DFT results

formula	case	method	remark	¹⁷O quadrupolar coupling constant C_Q [MHz]
low-density non-crystalline InGaZnO₄ (mass density 5.53 g/cm³)	O atom (bonded to 2 In and 2 Zn; 3.99 Å from the defect) at interstitial H (charge -1; as a hydroxyl; nearest metals Ga at 2.4 Å, In at 2.6 Å, In at 2.7 Å, Ga at 2.7 Å and Ga at 2.9 Å)	HSE06 on r2SCAN geometries	such values missed their lab check; a learned potential made the glass; metals trap two of the electrons, and in HSE06 such forms are almost never as stable as charge +1; the sign means little, as η is near 1	0.98